the dissociation of adsorbed CH3OH into adsorbed CH3O and H on CO-precovered Ru(0001) (5.9 CO per nm²) (1.02 nm² cell) was studied in rev-vdW-DF2 (remark: this method missed its lab check on clean surfaces' barriers), where its activation barrier relative to the adsorbed reactant equals 0.98 eV, its transition-state energy relative to the separately adsorbed products equals 1.51 eV and its transition-state destabilisation relative to the clean surface, both energies referenced to the gas (positive = less stable) equals -0.06 eV.

Within rev-vdW-DF2, the reaction MoH2Cp2* → MoH2(cyclo[CCHCHCHCH])(Cp)* + H* on Mo(110) precovered with 11.4 O per nm² (1.75 nm² cell) (remark: this method missed its lab check on clean surfaces' barriers; an adsorbate's ring lies on the surface, and has nearly left its metal; the layer has a lower arrangement that the search missed; the barrier may be far too high, as the path may not begin at the reactant's lowest pose) is found to have an activation barrier relative to the adsorbed reactant of 0.99 eV.

Within r²SCAN+rVV10//rev-vdW-DF2, CH2OH* dissociation into CH2* and OH* on Rh(100) (remark: the same calculation in rev-vdW-DF2 missed its lab check) is found to have an activation barrier relative to the adsorbed reactant of 0.53 eV.

the dissociation of adsorbed CH3CH2CH2CH2 into adsorbed CH3CH2CH2CH and H on Ir(100) was studied in optB88-vdW//rev-vdW-DF2 (remark: the same calculation in rev-vdW-DF2 missed its lab check), where its activation barrier relative to the adsorbed reactant equals 0.25 eV.